* EtSH adsorbed on GaAs(100)-(2×2), ending in As dimers with one H each, 0.78 intact molecules per nm²: r2SCAN+rVV10 shortest nonbonded distance from adsorbate S to surface As 3.70 Å